Computed values

a-Si3N4 with 4.3 NH2/nm² and 4.3 NH/nm², reaction ZrCp(NMe2)3 → ZrC11H23N3* (in which the surface's N-Si bond parts; ZrCp(NMe2)3 = (cyclopentadienyl)tris(dimethylamido)zirconium), in-plane cell area 1.16 nm², pressure of the gas 10 Pa
functional: transition-state theory on ωB97M-V//r2SCAN+rVV10
remark: r2SCAN+rVV10 missed its lab check on sticking probabilities; its edge-sharing tetrahedra may be unusually reactive; one patch of a glass that a learned potential made; the slab has a lower form; with estimated vibrations
log10 of the first-order rate constant for reaction of the adsorbed species, in s⁻¹, at 250 °C: -4.2

amorphous Al2O3 with 7.2 OH per nm², reaction SiMe3Cl → SiC3H9* + Cl* (SiMe3Cl = chlorotrimethylsilane), 1.11 nm² cell, gas at 10 Pa
functional: transition-state theory on optB88-vdW//r2SCAN+rVV10
remark: r2SCAN+rVV10 missed its lab check on sticking probabilities; one patch of a glass that a learned potential made; the slab has a lower form; with estimated vibrations
log10 of the first-order rate constant for reaction of the adsorbed species, in s⁻¹, at 250 °C: 2.9

clean (111) surface of copper, reaction Hf(NMe2)4 → Hf(NMe2)3* + NMe2* (Hf(NMe2)4 = tetrakis(dimethylamido)hafnium) at a full inhibitor layer of butylamine (bound by BuNH2 → C4H10N* + ½ H2; 6.1 per nm²), in-plane cell area 1.48 nm², pressure of the gas 10 Pa
functional: transition-state theory on rev-vdW-DF2//r2SCAN+rVV10
remark: not checked against measurements; a surface atom is drawn up, over an unknown barrier; from a constrained structure, not a true saddle; its electronic state is in doubt; with estimated vibrations
log10 of the first-order rate constant for reaction of the adsorbed species, in s⁻¹, at 250 °C: -25.8

clean (111) surface of platinum, reaction [C5H14NSi]* + MoO2Cl2 → Cl* + [C5H14NSi]MoO2Cl* at a full inhibitor layer of (dimethylamino)trimethylsilane (bound by SiMe3(NMe2) → SiC5H14N* + ½ H2; 1.8 per nm²), in-plane cell area 1.67 nm², pressure of the gas 10 Pa
functional: transition-state theory on rev-vdW-DF2//r2SCAN+rVV10
remark: not checked against measurements; from a constrained structure, not a true saddle; the top may be a constrained point on the way into the layer; with estimated vibrations
log10 of the first-order rate constant for reaction of the adsorbed species, in s⁻¹, at 400 °C: 9.1

(101)-oriented α-cristobalite SiO2 with surface Si–H species at an areal density of 4.9 nm⁻², reaction MoOCl4 → MoOCl4* (with its Mo=O added across a bond of the surface's Si, which opens), in-plane cell area 1.63 nm², pressure of the gas 10 Pa
functional: transition-state theory on ωB97M-V//r2SCAN+rVV10
remark: r2SCAN+rVV10 missed its lab check on sticking probabilities; with estimated vibrations
log10 of the first-order rate constant for reaction of the adsorbed species, in s⁻¹, at 250 °C: -6.0

a-HfO2 with a surface OH coverage of 6.7 per nm², reaction O-H* + HfCp(OMe)3 → O-Hf(OMe)3* + CpH (HfCp(OMe)3 = (cyclopentadienyl)trimethoxohafnium) at a full inhibitor layer of bis(dimethylamino)dimethylsilane (bound by SiMe2(NMe2)2 + H* → SiC4H12N* + C2H7N; 1.7 per nm²), in-plane cell area 1.19 nm², pressure of the gas 10 Pa
functional: transition-state theory on ωB97M-V//r2SCAN+rVV10
remark: not checked against measurements; one patch of a glass that a learned potential made; with estimated vibrations
log10 of the first-order rate constant for reaction of the adsorbed species, in s⁻¹, at 250 °C: -2.2

a-TiO2 with a surface OH coverage of 4.1 per nm², reaction O-[C4H12NSi]* + TiCl4 → O-TiCl3* + [C4H12NSi]Cl* at a full inhibitor layer of bis(dimethylamino)dimethylsilane (bound by SiMe2(NMe2)2 + H* → SiC4H12N* + C2H7N; 2.0 per nm²), less one molecule per cell,, in-plane cell area 1.46 nm², pressure of the gas 10 Pa
functional: transition-state theory on rev-vdW-DF2//r2SCAN+rVV10
remark: not checked against measurements; one patch of a glass that a learned potential made; with estimated vibrations
log10 of the first-order rate constant for reaction of the adsorbed species, in s⁻¹, at 250 °C: 3.1

clean (110) surface of tungsten, reaction Hf(NMe2)4 → Hf(NMe2)3* + NMe2* (Hf(NMe2)4 = tetrakis(dimethylamido)hafnium) at a full inhibitor layer of isopropanol (bound by iPrOH → C3H7O* + ½ H2; 4.0 per nm²), in-plane cell area 1.48 nm², pressure of the gas 10 Pa
functional: transition-state theory on rev-vdW-DF2//r2SCAN+rVV10
remark: not checked against measurements; from a constrained structure, not a true saddle; with estimated vibrations
log10 of the first-order rate constant for reaction of the adsorbed species, in s⁻¹, at 250 °C: -15.3

clean (0001) surface of ruthenium, reaction Hf(NMe2)4 → Hf(NMe2)3* + NMe2* (Hf(NMe2)4 = tetrakis(dimethylamido)hafnium) at a full inhibitor layer of benzenethiol (bound by PhSH → C6H5* + S* + ½ H2; 1.9 per nm²), in-plane cell area 1.57 nm², pressure of the gas 10 Pa
functional: transition-state theory on rev-vdW-DF2//r2SCAN+rVV10
remark: not checked against measurements; an unconfirmed saddle; the inhibitors move aside, over an unknown barrier; with estimated vibrations
log10 of the first-order rate constant for reaction of the adsorbed species, in s⁻¹, at 250 °C: -13.0

hydroxylated monoclinic ZrO2(-111) facet bearing 4.5 bridging OH groups per square nanometer, reaction O-H* + Ru(chd)(CO)3 → O-Ru(CO)3(chd·H)* (Ru(chd)(CO)3 = tricarbonyl(1,3-cyclohexadiene)ruthenium), in-plane cell area 1.33 nm², pressure of the gas 10 Pa
functional: transition-state theory on rev-vdW-DF2//r2SCAN+rVV10
remark: this method missed its lab check on sticking probabilities; a lower path may exist; with estimated vibrations
log10 of the first-order rate constant for reaction of the adsorbed species, in s⁻¹, at 250 °C: -7.6

clean (110) surface of molybdenum, reaction MoO2Cl2 → MoO2Cl* + Cl* at a full inhibitor layer of HCOOH (bound by HCOOH → CHO2* + ½ H2; 7.2 per nm²), in-plane cell area 1.54 nm², pressure of the gas 10 Pa
functional: transition-state theory on rev-vdW-DF2//r2SCAN+rVV10
remark: not checked against measurements; the adsorbed precursor is ionized, so this holds only at about one per cell; the top may be a constrained point on the way into the layer; with estimated vibrations
log10 of the first-order rate constant for reaction of the adsorbed species, in s⁻¹, at 400 °C: -0.3

bare (100) face of TiN, reaction [C2H3O2]* + Ru(PhEt)(Et-chd) → [C2H3O2]Ru(PhEt)* + Et-chd (Ru(PhEt)(Et-chd) = (1-ethyl-1,4-cyclohexadiene)(ethylbenzene)ruthenium) at a full inhibitor layer of acetic acid (bound by AcOH → C2H3O2* + ½ H2; 5.6 per nm²), in-plane cell area 1.78 nm², pressure of the gas 10 Pa
functional: transition-state theory on rev-vdW-DF2//r2SCAN+rVV10
remark: not checked against measurements; from a constrained structure, not a true saddle; its electronic state is in doubt; with estimated vibrations
log10 of the first-order rate constant for reaction of the adsorbed species, in s⁻¹, at 250 °C: -36.9